SiMe4 adsorbed on β-Si3N4(0001) with 6.0 NH2 and 6.0 NH per nm², molecularly adsorbed at 0.67 per nm² | ωB97M-V//r²SCAN+rVV10 (remark: not checked against measurements) | ΔE_ads (negative means binding): -0.45 eV
gaseous PbH4, name: lead tetrahydride | ωB97M-V//ωB97X-D3(BJ) | H 1s character of the orbital vacated on vertical ionization: 59 % | Pb 6p character of the orbital vacated on vertical ionization: 37 % | RMS radius of the vertically ionized orbital: 1.7 angstrom
dinickel silicide (No. 62), diffusion of interstitial O | DFT-r2SCAN (remark: not checked against measurements) | migration barrier for 3D diffusion without ZPE correction: 1.34 eV | ZPE-corrected migration barrier for 3D diffusion: 1.34 eV
the gas-phase reaction RhCp(CO)(PH3) → RhCp(CO) + PH3 | ωB97M(2)//PBE0-D3(BJ) (remark: not checked against measurements; a ground state's spin is unsure) | reaction enthalpy for bond cleavage at 298 K: 213.0 kJ/mol
α-Al2O3(0001) (hydroxylated, bridging OH: 15.3 nm⁻²), band of the Mo-O stretch of O bonded to Al and Mo (mixed with the bend of OH bonded to Mo; one mode per cell) at the reacting site after the step O-MoF5* + H2O → O-MoF4(OH)* + HF (earlier: MoF6 binds at O-H and loses F as HF), cell covering 1.4 square nanometres | DFT-PBEsol (remark: the product may have lower forms) | mean length of the bonds involved in the stretch: 1.754 angstrom
loss of H⁺ and H2O from [VO2(C3H4O4)(H2O)3]⁺ to give [VO(C3H2O4)(OH)(H2O)2] in water, ligand, in any protonation state: malonate | ωB97M-V/SMD//B3LYP-D4 with 12 explicit outer waters (remark: this method missed its lab check; the method's mean absolute error on like measurements is 1.6 log units) | negative base-10 logarithm of the acid dissociation constant at 25 °C: -4.6 | ΔG° of reaction at 25 °C: -26.0 kJ/mol
aqueous conversion of [Cu(NH2OH)2(H2O)]⁺ (T-shaped, singlet, ligand bound by 2 amine N, protonated at O on N ×2) to [Cu(NH2OH)2]⁺ (linear, singlet, ligand bound by 2 amine N, protonated at O on N ×2), balanced by liquid water; ligand, in any protonation state: hydroxylamine | PBE0-D3(BJ)/SMD//B3LYP-D4 with no outer waters (remark: not checked against measurements) | ΔG°(25 °C): 4.7 kJ/mol
N_O in a-InGaZnO4 (cooling rate 270 K/ps), O site originally coordinated by two Ga at 1.90 and 2.04 Å and two In at 2.12 and 2.30 Å | DD-PBE0 (remark: a learned potential made the glass; not checked against measurements, and a related check on crystals missed; a single hole may be bound too weakly; one site in one model) | E_CBM - E(1+/0): 0.66 eV | E_CBM - E(0/1−): 1.31 eV | E(1+/0) - E_VBM: 2.92 eV | E(0/1−) - E_VBM: 2.27 eV
AlMe2Cl adsorbed on hydroxylated monoclinic HfO2(001), with 7.6 bridging OH per nm², molecularly adsorbed at 0.95 per nm² | HSE06-D3//r²SCAN+rVV10 (remark: not checked against measurements; counts from the monomer, though the vapour can be largely dimers) | ΔE_ads (negative means binding): -2.40 eV
AlIr (No. 221), point defect Cl_i, p(HCl) = p(H2) = 1 bar, assuming no compound formation | RPBE on rescaled r²SCAN geometries (remark: not checked against measurements; the real crystal is probably full of vacancies, unlike this ideal one; the small cell strains the interstitial, raising its energy) | log₁₀ ceq (dissolved Cl atoms per host atom, T = 100 °C): -124.9 | log₁₀ ceq (dissolved Cl atoms per host atom, T = 400 °C): -71.4 | log₁₀ ceq (dissolved Cl atoms per host atom, T = 800 °C): -46.5
one additional O atom incorporated in an amorphous MoN matrix, averaged over the simulated samples, no tunneling contribution | r²SCAN + harmonic transition-state theory (remark: not checked against measurements; a most stable site has a host atom moved to another place, and a lower one may have been missed; an unconverged hop may be higher; mostly host atoms move at a saddle, so the prefactor is poor; leaves out a cell with no converged saddle; for H in metallic glasses such barriers are mostly above the measured ones; a learned potential made the glass; may be off by several orders of magnitude) | log10 of the diffusion coefficient in m²/s at 25 °C: -49.6 | log10 of the diffusion coefficient in m²/s at 100 °C: -41.0 | log10 of the diffusion coefficient in m²/s at 400 °C: -25.6
Ir(cyclo[C(CH2)CHCHCHCH]) adsorbed on Ir(211) | rev-vdW-DF2 | Bader net charge Q_ads: -0.15 e | ΔWF on adsorption, 1.09 nm² per adsorbate: -0.98 eV | highest adsorbate normal-mode frequency (harmonic approximation): 3107 cm⁻¹
scandium- and fluorine-doped tetragonal HfO2 (space group P42/nmc) with Sc on 6.25% of the cation sites and F on 3.12% of the anion sites, cell and ions relaxed to zero stress, single Hf30Sc2O62F2 SQS cell | DFT-HSE06 (remark: not checked against measurements) | mean electronic dielectric constant: 4.37
gas-phase ion-pair formation e⁻ + SbH2(iPr) → SbH(iPr)⁺ (rearranged) + H⁻ + e⁻ | r²SCAN-D4//ωB97X-D3(BJ) (remark: not checked against measurements) | thermochemical threshold at 0 K: 9.69 eV
gallium phosphide, point defect Si_i, in the lowest-energy configuration along its migration path | DFT-PBEsol (remark: a rival form or path lies close; not checked against measurements) | isotropic elastic dipole in charge state +2 with the Fermi level at the VBM (positive for lattice expansion): 11.5 eV
gas-phase ion-pair formation e⁻ + GaMe3(PH3) → GaMe2(PH3)⁺ + CH3⁻ + e⁻ | B2GP-PLYP-D3(BJ)//ωB97X-D3(BJ) (remark: not checked against measurements) | thermochemical threshold at 0 K: 8.39 eV
SiMe3(NHSiMe3) adsorbed on bare RuAl(110), molecularly adsorbed at 1.00 per nm² | r²SCAN+rVV10 (remark: at best metastable, as a reacted form is lower in r2SCAN+rVV10) | sum of the net atomic Bader charges over the adsorbate: -0.01 e | ΔWF on adsorption: -0.92 eV
Ti atom dissolved interstitially in amorphous Ta75Si25, initial guess: largest voids, structure relaxed, mean across sites | DFT-r2SCAN (remark: not checked against measurements; a learned potential made the glass) | solution energy with bulk titanium as the reference state: 1.07 eV
gaseous SiH2(OMe2), name: (dimethyl ether)dihydridosilicon | ωB97M-V without VV10//ωB97X-D3(BJ) (remark: not checked against measurements) | mean electronic polarisability at zero frequency: 10.5 Å³
boundary diffusion of Cu in hcp Ru along the (11-23)[1-100] symmetric tilt boundary | RPBE (remark: the same calculation in r2SCAN missed its lab check) | ΔE_sub of Cu relative to the most stable Cu state there: 0.00 eV | relative energy of the substitutional Cu–vacancy pair on Ru sites, referenced to the most stable Cu state there: 1.50 eV | energy difference between the Cu interstitial or interstitialcy and the most stable state of Cu there: 1.34 eV
gaseous SeO2Cl⁻, singlet, anion of: chlorodioxoselenium | ωB97X-D3(BJ) | distance between the central Se atom and a coordinating O atom: 1.619 angstrom | d(Se–Cl): 2.431 angstrom | Cl–Se–O angle: 102 degrees | oxygen–selenium–oxygen angle: 111 degrees
bare anatase TiO2(101), O atom (in ClMoO2; bonded to Mo, and to Ti of the surface) of the adsorbed product of the step MoO2Cl2 → MoO2Cl* + Cl*, coverage 0.86 per nm² | HSE06 ΔSCF on r²SCAN+rVV10 geometries (remark: not checked against measurements; the product may have lower forms) | O 1s BE shift (reference: O attached to Mo in MoO2Cl2 vapor): -1.85 eV
the gas-phase reaction PEtCl2 → PCl2 + Et | CCSD(T)//PBE0-D3(BJ) | reaction enthalpy for bond cleavage at 298 K: 286.1 kJ/mol
bare TiC(100), etch step NF3(g) → F (on 1 Ti) + NF2 (on 1 Ti) (NF3 breaking its N-F bond), 1.21 nm² cell | r²SCAN+rVV10 (remark: not checked against measurements) | energy of adsorption before the reaction step (negative if bound): -0.42 eV